HSE06 hybrid DFT predicts that Ta8Nb(110) surface (space group I4/mmm) (t_film = 7.0 Å) has a density of states within about 0.2 eV of the Fermi level of 1.042 states/eV per atom.
DFT-LDA gives the (010) surface of ScPdAg (space group Cmcm) (13.7 Å film) a density of states within about 0.2 eV of the Fermi level of 0.696 states/eV per atom.
HISS predicts that ZrZn3(0001) surface (space group P6_3/mmc) (t_film = 8.6 Å) has a density of states within about 0.2 eV of the Fermi level of 0.306 states/eV per atom.
rVV10 gives an isolated sheet of NiI3 (space group R-3) (2L) (remark: doubtful: the cells may differ in a second way, such as a distortion that only some of them made, so their differences needn't come from the stated change) a density of states within about 0.2 eV of the Fermi level of 0.841 states/eV per atom.